Calculated properties

We ran RPBE on P diffusion along the (11-24)[1-100] symmetric tilt grain boundary in hcp Ru (remark: the same calculation in r2SCAN missed its lab check) and found that its activation energy Q for diffusion parallel to [11̄00], incl. any defect formation is 2.34 eV, its activation energy Q for diffusion parallel to [224̄3̄], incl. any defect formation is 2.08 eV, its activation energy in the easiest direction minus the bulk value is -1.27 eV and its ΔQ + E_seg for the direction of lowest activation energy, with ΔQ = Q_gb − Q_bulk is -3.39 eV.
When diffusion of carbon along the Σ3 (112)[11̄0] symmetrical tilt grain boundary in face-centered cubic iridium is calculated with r²SCAN (remark: this method missed its lab check), the activation energy Q for diffusion parallel to [11̄0], incl. any defect formation is 0.43 eV, the activation energy Q for diffusion parallel to [111̄], incl. any defect formation is 1.78 eV, the activation energy in the easiest direction minus the bulk value is -1.12 eV and the ΔQ + E_seg for the direction of lowest activation energy, with ΔQ = Q_gb − Q_bulk is -2.18 eV.